DFT results

Formula  Space group  Case  Theory  Result
orthorhombic lead orthogermanate  Pnma, no. 62  in the unit cell of Pb2SiO4  r2SCAN meta-GGA  average nearest-neighbour interatomic distance 1.917 Å; average distance from the Ge site to its 4 nearest neighbors 1.755 Å
trigonal Ba2MnO3  P-3m1, no. 164  at a pressure of 8 GPa  HSE06 hybrid DFT  magnetization M 0.83 Bohr magnetons per atom
SiH3F  P21/c  -  rVV10  electron band mass 0.79 mₑ
orthorhombic Ti3Ga5  Pmmm, no. 47  -  SevenNet-l3i5 (machine-learned potential)  shear modulus (VRH average) 30.89 GPa; E_Hill 84.28 GPa; isotropic Poisson ratio (VRH) 0.364; aggregate compressional wave velocity VP 4.739 km s⁻¹; polycrystalline transverse sound velocity 2.190 km s⁻¹; Debye temperature from elastic constants 292.3 K